Calculated properties

Within r²SCAN, monoclinic HfO2 (P2_1/c, no. 14) (baddeleyite structure, axes a < b < c, β = 100°, in tension along [010], other stresses relaxed) is found to have a bond distance r_Hf–O (bond with the largest elongation, ε_tensile = 10%) of 2.419 Å, a bond distance r_Hf–O (bond with the largest elongation, ε_tensile = 10.9%) of 2.482 Å, a bond distance r_Hf–O (bond with the largest elongation, ε_tensile = 11.2%) of 2.517 Å and a bond distance r_Hf–O (bond with the largest elongation, ε_tensile = 11.6%) of 2.552 Å.